Within PBEsol ΔSCF on r²SCAN+rVV10 geometries, a surface Si atom (bonded to 3 N, and to C of the adsorbate; 0.5 Å above the adsorbate-free surface's top heavy atom; one of 2 alike) beside reacted AlMe3 (split into CH3Al (on N) and 2 × CH3 (on Si)) on bare β-Si3N4(10-10) (coverage 0.76 per nm²) (remark: its lab check passed, but had no case like this; other products may be lower) is found to have a Si 2p3/2 binding energy (referenced to the vacuum level of the adsorbate-free surface, calibrated to one measured line) of 107.43 eV and a ΔBE(Si 2p3/2) vs. the substrate peak of 0.16 eV.
A surface Si atom (bonded to H and 2 Si; level with the adsorbate-free surface's top heavy atom) beside intact adsorbed OH on 2×1-reconstructed Si(100) slab with both atoms of every dimer singly H-terminated (coverage 0.85 per nm²) was studied in r²SCAN ΔSCF on r²SCAN+rVV10 geometries (remark: its lab check passed, but had no case like this; a bond of the surface opens), where its Si 2p3/2 binding energy (referenced to the vacuum level of the adsorbate-free surface, calibrated to one measured line) equals 104.06 eV, its ΔBE(Si 2p3/2) vs. the substrate peak equals 0.21 eV, its initial-state term of ΔE<sub>B</sub>(Si 2p3/2) relative to the substrate line equals 0.08 eV and its screening component of the substrate-referenced silicon 2p3/2 binding-energy shift equals 0.13 eV.
A Si atom (in C3H9Si; bonded to 3 C, and to O of the surface) of reacted SiMe3Cl (split into C3H9Si (on O) and Cl (on Zr)) on bare monoclinic ZrO2(001) (coverage 0.93 per nm²) was studied in r²SCAN ΔSCF on r²SCAN+rVV10 geometries (remark: its lab check passed, but had no case like this; the surface is metastable, as it has a lower form; other products may be lower), where its Si 2p3/2 binding energy (referenced to the vacuum level of the adsorbate-free surface, calibrated to one measured line) equals 106.03 eV.
A surface Si atom (bonded to 3 Co and 2 Si, and to Br and Ti of the adsorbate; 0.1 Å below the adsorbate-free surface's top heavy atom; one of 2 alike) beside intact adsorbed TiBr4 on bare CoSi<sub>2</sub>(111) slab whose topmost trilayer is Si–Co–Si (coverage 0.91 per nm²) was studied in PBEsol ΔSCF on r²SCAN+rVV10 geometries (remark: its lab check passed, but had no case like this; partly dissociated, with a bond stretched by over 18%; at best metastable, as a reacted form is lower), where its Si 2p3/2 binding energy (referenced to the Fermi level, calibrated to one measured line) equals 99.49 eV and its ΔBE(Si 2p3/2) vs. the substrate peak equals -0.09 eV.
Within HSE06 ΔSCF on r²SCAN+rVV10 geometries, a surface Si atom (bonded to 3 O, and to N of the adsorbate; 1.7 Å below the adsorbate-free surface's top heavy atom) beside adsorbed atomic N on amorphous SiO2 with 4.1 OH per nm² (coverage 0.69 per nm²) (remark: its lab check passed, but had no case like this; one small patch, and a learned potential made the glass; the surface is metastable, as it has a lower form; a bond of the surface opens) is found to have a Si 2p3/2 binding energy (referenced to the vacuum level of the adsorbate-free surface, calibrated to one measured line) of 108.67 eV and a ΔBE(Si 2p3/2) vs. the substrate peak of -0.24 eV.
Within HSE06 ΔSCF on r²SCAN+rVV10 geometries, a Si atom (in C2H6ClSi; bonded to 2 C and Cl, and to O of the surface) of reacted SiMe2Cl2 (split into C2H6ClSi (on O) and Cl (on Al)) on bare (0001) surface of α-Al<sub>2</sub>O<sub>3</sub> (coverage 0.73 per nm²) (remark: its lab check passed, but had no case like this; other products may be lower) is found to have a Si 2p3/2 binding energy (referenced to the vacuum level of the adsorbate-free surface, calibrated to one measured line) of 106.86 eV.